DFT results

| Compound | Space group | System | Theory | Remark | Result | expt. |
|---|---|---|---|---|---|---|
| cubic BAs | F-43m | +2.4% biaxial strain in the (001) plane | DFT-PBEsol | - | direction-averaged hole mass mh (harmonic mean) 0.214 m0; G_VRH 120.7 GPa; Young's modulus (Voigt–Reuss–Hill average) 272.1 GPa; elastic strain energy 14.35 meV atom⁻¹; mean in-plane normal stress in the tension-positive convention 6.831 GPa | unstrained BAs (cubic, F-43m): shear modulus 128 GPa, Young's modulus 388 GPa (single crystal) |
| AgAl | P63/mmc | - | DFT-PBEsol | - | DOS near EF (about ±0.2 eV) 0.335 states/eV per atom; ⟨vF⟩ 8.229 10⁵ m/s; G_VRH 30.90 GPa; Young's modulus (Voigt–Reuss–Hill average) 84.38 GPa; elastic stiffness c11 135.2 GPa; elastic stiffness c12 95.41 GPa | - |
| BAsO4 | I-4 | on the lattice of BPO4 | DFT-r2SCAN | doubtful | direction-averaged hole mass mh (harmonic mean) 2.265 m0 | - |
| CsCl-type CaHg | Pm-3m, no. 221 | - | WC | - | DOS near EF (about ±0.2 eV) 0.589 states/eV per atom; ⟨vF⟩ 7.561 10⁵ m/s | - |
| breithauptite (NiSb) | P63/mmc, no. 194 | - | WC | - | theoretical band gap Eg 0.0 eV | - |
| rhombohedral Al4P3As | R3m, no. 160 | - | DFT-PBE | - | lowest zone-centre optic mode frequency (negative when imaginary) 71.50 cm⁻¹ | - |
| In2BPAs2 | I-4m2 | - | DFT (LDA) | - | formation energy 0.1 eV per atom | - |
| monoclinic BaSrCd4As4 | C2/m, no. 12 | - | DFT-PBEsol | - | ρ_calc 6.224 g cm⁻³; mean NN distance 2.810 Å; lattice parameter along the a axis 16.86 Å; length of lattice vector b 4.483 Å; lattice parameter c 7.744 Å; conventional unit cell angle β 117.3 deg | - |
| cubic Na2O | Fm-3m, no. 225 | -3% uniaxial strain along [001] | DFT-PBE | - | CBM effective mass 0.33 m0 | - |
| ZrSiC2 | P3m1 | - | PET-OMAD-S (machine-learned potential) | without LO-TO splitting | top zone-centre optical mode 763 cm⁻¹ | - |
| zinc-blende AlAs | F-43m | - | PET-OMAD-S (machine-learned potential) | - | longitudinal sound velocity vl (polycrystalline) 5.605 km/s; transverse elastic wave velocity in the polycrystal 3.140 km/s; elastic Debye temperature θD 366.4 K | longitudinal speed of sound 5.7 km/s (approximate, derived from GaAs/AlAs superlattice line frequencies with elastic model, along growth axis, Raman folded acoustic phonons), Debye temperature 417 K (sphalerite) |
| fluorite CaF2 | - | at 4 GPa | DFT-r2SCAN | - | direction-averaged hole mass mh (harmonic mean) 1.910 m0 | - |